First-principles data

Q: What does r²SCAN+rVV10 with HSE06 band edges give for tetragonal ZrO2 (001) grown on tetragonal CaWO4 (001)?
A: The barrier height for holes going from ZrO2 to CaWO4 is 0.02 eV and the barrier height for electrons going from CaWO4 to ZrO2 is 0.13 eV.

Q: What does r²SCAN+rVV10 give for the orthorhombic V2C (111)/tetragonal Sr3SiO5 (101) interface (remark: this method failed a lab check: work of separation)?
A: The work of separation is 2.24 J m⁻².

Task: estimate the r²SCAN with HSE06 band edges result for TaRu on an AlP (001) substrate (remark: this method failed its lab check).
Answer: n-type barrier height 1.09 eV and p-type barrier height 1.17 eV

Task: estimate the r²SCAN+rVV10 result for P63/mmc Lu(0001) on I-42d AgInTe2(110) (remark: this method failed a lab check: work of separation).
Answer: work of separation 2.09 J m⁻²